DFT results

According to B1WC, Na2LaYTe3S (Pm) (remark: doubtful: it includes the strain energy of another functional's geometry) has an energy of mixing from Na2LaYS4 and Na2LaYTe4 in the P2/m structure of 35.25 meV/atom.
According to B1WC, Na2LaYTeS3 (Pm) (remark: doubtful: it includes the strain energy of another functional's geometry) has an energy of mixing from Na2LaYS4 and Na2LaYTe4 in the P2/m structure of 40.41 meV/atom.